Simulation summary

PBEsol+DMFT run on ZrRhAs (space group No. 216), As_Rh× defect, supercell of 24 atoms finished: largest persistent d-electron local moment in the paramagnet = 0.039 μB, largest unscreened (instantaneous) d-shell local moment = 1.194 μB
r²SCAN run on In4AlAs4Bi (space group No. 8) finished: lattice parameter a = 7.517 Å, b lattice parameter = 4.379 Å, lattice constant c = 17.94 Å, mass density = 5.648 g/cm3, average nearest-neighbor distance = 2.613 Å, mean Bi–neighbor distance (4 nearest neighbors) = 2.764 Å
r²SCAN run on Ga4Al4N5As3 (space group No. 8) finished: near-Fermi-level density of states (DOS, window half-width ≈ 0.4 eV) = 0.054 states/eV per atom
HISS+SOC run on WN2 (space group P6422), (10-11) surface, 11.9 Å film finished: ionization energy = 5.46 eV